First-principles data

intermetallic VIr3 (space group No. 59) | HSE06 hybrid DFT (remark: doubtful: it includes the strain energy of another functional's geometry) | heat of formation: -0.54 eV atom⁻¹
intermetallic CsRbKBi (space group No. 216), on the lattice of CsRbKSb | HSE06 hybrid DFT | calculated E_g (direct): 1.101 eV
scandium aluminum phosphide ScAl4P5 (space group No. 82) | SevenNet-l3i5 (machine-learned potential) | heat of formation: -0.68 eV atom⁻¹
yttrium lutetium copper oxide YLuCuO2 (space group No. 107) | MACE-MPA-0 (machine-learned potential) | lowest zone-centre optic mode frequency (negative when imaginary): 24.44 cm⁻¹
ordered Cd0.8Hg0.2Se (space group No. 160) | DFT (PBEsol) | V/N: 28.3 Å3/atom
scheelite-type HfGeO4, +2.4% biaxial strain in the (001) plane, other dimensions held | DFT (PBEsol) | ε_s: 18.8
strontium ruthenium arsenide SrRu2As2 (space group No. 139) | HSE06 hybrid DFT | heat of formation: -0.83 eV atom⁻¹
yttrium platinum aluminum silicide Y3PtAl3Si2 (space group No. 189) | r2SCAN meta-GGA | V/N: 19.3 Å3/atom
Zn2Ge2P3Bi (space group No. 5) | HSE06 hybrid DFT | calculated band-gap energy: 1.17 eV
SmLa2O4Br (space group No. 123) | DFT (PBEsol) | total magnetic moment per atom: 0.62 μB/atom
scandium aluminum nitride Sc4Al3N7 (space group No. 160) | PET-OMat-S (machine-learned potential) | lowest zone-centre optic mode frequency (negative when imaginary): 93.31 cm⁻¹
B19 WIr, +1.6% biaxial strain in the (001) plane, other dimensions held | HSE06 hybrid DFT (remark: without LO-TO splitting) | highest-frequency Γ mode without LO–TO splitting: 178 cm⁻¹
intermetallic ZrTi2Ga4 (space group No. 139) | r2SCAN meta-GGA | heat of formation: -0.59 eV atom⁻¹
Ta2NbGeSi5 (space group No. 5) | r2SCAN meta-GGA | average distance from the Nb site to its 10 nearest neighbors: 2.716 angstrom
Cd3Pt6CoNi2 (space group C2/m) | HSE03 (remark: doubtful) | V/N: 15.5 Å3/atom
Hf3GeO8 (space group No. 47) | HSE06 hybrid DFT | calculated band-gap energy: 3.33 eV
calcium palladium zinc phosphide Ca2PdZnP2 (space group No. 187) | MACE-MPA-0 (machine-learned potential) | lowest zone-centre optic mode frequency (negative when imaginary): 67.48 cm⁻¹
Zn2CdHgS3Se (space group No. 38), +2.25% biaxial strain in the (100) plane | ωB97X | V/N: 24.0 Å3/atom
lithium copper gallium sulfide LiCuGa2S4 (space group No. 121) | DFT-LDA | V/N: 18.4 Å3/atom
InGaS2 (space group Pmn21), -0.8% uniaxial strain along [010] | PET-OMat-S (machine-learned potential) (remark: doubtful: it relaxed to a cell whose proportions differ from the given one's by over 8%) | lattice thermal conductivity at 300 K, averaged over x, y and z: 6.724 W/m-K | isotopically pure lattice thermal conductivity κ_pure at 300 K, averaged over x, y and z: 6.753 W/m-K
Cu2SbTe (space group No. 187) | MACE-MPA-0 (machine-learned potential) | heat of formation: 0.01 eV atom⁻¹
hafnium zirconium vanadium nitride HfZr2VN4 (space group No. 10) | PET-OMat-S (machine-learned potential) | VRH shear modulus G: 128.9 GPa | modulus of elasticity (Hill average): 327.6 GPa | Poisson's ratio (Hill): 0.271 | longitudinal sound velocity v_l (polycrystalline): 6.907 km s⁻¹ | polycrystalline shear wave velocity: 3.873 km s⁻¹ | elastic Debye temperature θ_D: 571.8 K
double perovskite Sr2AlTaO6 (space group Fm-3m), +2% biaxial strain in the (110) plane | r2SCAN meta-GGA | V/N: 12.1 Å3/atom
Be2ZnSe3 (space group Cc), +3.6% biaxial strain in the (001) plane | r2SCAN meta-GGA | longest center-to-vertex distance in the Be coordination polyhedron: 2.338 angstrom | ε_⊥ (normal to the (001) plane): -1.588 %